DFT results

r2SCAN meta-GGA run on low-density amorphous structure of InGaZnO₄ at 4.75 grams per cubic centimetre, In atom (bonded to 6 O; 3.87 Å from the defect) at interstitial H (charge -1; as H on metal; nearest metals Ga at 1.7 Å, Zn at 1.7 Å, Zn at 3.4 Å, In at 3.6 Å and Zn at 3.6 Å) (remark: not checked against measurements; a learned potential made the glass; usually not the lowest form at this charge; without the cell's charged background, about 0.2 eV higher per unit of positive charge; with the core hole its sign may differ) finished: initial-state In 1s core-level shift (CLS) from the mean In binding energy in the defect-free film = -0.17 eV, initial-state contribution to the In 1s binding energy shift, referenced to the same atom with no defect present = -0.24 eV